{"compound": "MgCd2Sn2Se5", "space_group": "R3m", "system": "(11-20) surface, 8.1 Å film", "method": "DFT-PBEsol", "mean distance to the nearest neighbour [Å]": 2.656, "distance between the film's outermost nuclei [Å]": 6.932, "shortest distance between two atoms [Å]": 2.568}